First-principles data

Within transition-state theory on rev-vdW-DF2//r2SCAN+rVV10, the reaction Mo(C6H6)2 → Mo(C6H6)* + C6H6* at a full inhibitor layer of butanethiol (bound by BuSH → C4H9S* + ½ H2; 6.1 per nm²) on clean (110) facet of W (1.48 nm² cell, gas at 10 Pa) (remark: not checked against measurements; a structure isn't fully relaxed; from a constrained structure, not a true saddle; the final products' energy is unknown; the inhibitors move aside, over an unknown barrier; with estimated vibrations) is found to have a log10 of the net rate per site in s⁻¹, ignoring competing reactions (150 °C) of -101.4, a log10 of the net rate per site in s⁻¹, ignoring competing reactions (250 °C) of -82.3 and a log10 of the net rate per site in s⁻¹, ignoring competing reactions (350 °C) of -69.3.
Within transition-state theory on r2SCAN+rVV10, the reaction [C6H6O3P]* + HfCl4 → Cl* + [C6H6O3P]HfCl3* at a full inhibitor layer of phenylphosphonic acid (bound by PhPO3H2 + OH* → PC6H5O3* + H* + H2O; 3.3 per nm²) on a-HfO2 with an OH site density of 6.7 sites/nm² (1.19 nm² cell, gas at 10 Pa) (remark: not checked against measurements; from a constrained structure, not a true saddle; in the adsorbed product the ligand only bridges to the surface; one patch of a glass that a learned potential made; the product can fall back, so it assumes a further step that takes 1 s; the top may be a constrained point on the way into the layer; the top of the way in, as none of the reaction's own was located; with estimated vibrations) is found to have a log10 of the net rate per site in s⁻¹, ignoring competing reactions (150 °C) of 0.7, a log10 of the net rate per site in s⁻¹, ignoring competing reactions (250 °C) of -2.3 and a log10 of the net rate per site in s⁻¹, ignoring competing reactions (350 °C) of -4.3.
Within transition-state theory on optB88-vdW//r2SCAN+rVV10, the reaction Ru(chd)(CO)3 → Ru(chd)(CO)2* + CO* (Ru(chd)(CO)3 = tricarbonyl(1,3-cyclohexadiene)ruthenium) at a full inhibitor layer of butanethiol (bound by BuSH → C4H9S* + ½ H2; 6.1 per nm²), less one molecule per cell, on clean (111) facet of Cu (1.48 nm² cell, gas at 10 Pa) (remark: not checked against measurements; the product can fall back, so it assumes a further step that takes 1 s; with estimated vibrations) is found to have a log10 of the net rate per site in s⁻¹, ignoring competing reactions (150 °C) of -39.8, a log10 of the net rate per site in s⁻¹, ignoring competing reactions (250 °C) of -34.9 and a log10 of the net rate per site in s⁻¹, ignoring competing reactions (350 °C) of -31.6.
The reaction O-H* + Ru(tmm)(CO)3 → O-Ru(CO)3(tmm·H)* (Ru(tmm)(CO)3 = tricarbonyl(trimethylenemethane)ruthenium) at a full inhibitor layer of 3-hexyne (bound by hexyne + H* → C6H11*; 3.1 per nm²) on TiN(111) ending in a complete oxygen layer at the would-be nitrogen sites, with every third O atom bonded to H (1.62 nm² cell, gas at 10 Pa) was studied in transition-state theory on r2SCAN+rVV10 (remark: not checked against measurements; a structure isn't fully relaxed; from a constrained structure, not a true saddle; other bonds change too; the final products' energy is unknown; with estimated vibrations), where its log10 of the net rate per site in s⁻¹, ignoring competing reactions (150 °C) equals -34.5, its log10 of the net rate per site in s⁻¹, ignoring competing reactions (250 °C) equals -28.0 and its log10 of the net rate per site in s⁻¹, ignoring competing reactions (350 °C) equals -23.5.
Within transition-state theory on r2SCAN+rVV10, the reaction MoO2(acac)2 → MoO2(acac)* + acac* (MoO2(acac)2 = bis(acetylacetonato)dioxomolybdenum) on clean (0001) facet of Ru (1.57 nm² cell, gas at 10 Pa) (remark: this method missed its lab check on sticking probabilities; a bond of the adsorbed molecule is much longer than in the gas; a higher saddle may lie on the way; an unconfirmed saddle; with estimated vibrations) is found to have a log10 of the net rate per site in s⁻¹, ignoring competing reactions (150 °C) of 4.2, a log10 of the net rate per site in s⁻¹, ignoring competing reactions (250 °C) of 4.1, a log10 of the net rate per site in s⁻¹, ignoring competing reactions (350 °C) of 4.0 and a log10 of the net rate per site in s⁻¹, ignoring competing reactions (450 °C) of 3.9.
The reaction O-H* + RuO4 → O-RuO3(OH)* at a full inhibitor layer of (dimethylamino)dimethyl(octyl)silane (bound by SiMe2(nOct)(NMe2) + H* → SiC10H23* + C2H7N; 2.8 per nm²) on a-SiO2 with an OH site density of 4.1 sites/nm² (1.45 nm² cell, gas at 10 Pa) was studied in transition-state theory on HSE06-D3(BJ)//r2SCAN+rVV10 (remark: not checked against measurements; an unconfirmed saddle; its electronic state is in doubt; one patch of a glass that a learned potential made; the product can fall back, so it assumes a further step that takes 1 s; the slab has a lower form; with estimated vibrations), where its log10 of the net rate per site in s⁻¹, ignoring competing reactions (150 °C) equals -30.3, its log10 of the net rate per site in s⁻¹, ignoring competing reactions (250 °C) equals -26.8 and its log10 of the net rate per site in s⁻¹, ignoring competing reactions (350 °C) equals -24.4.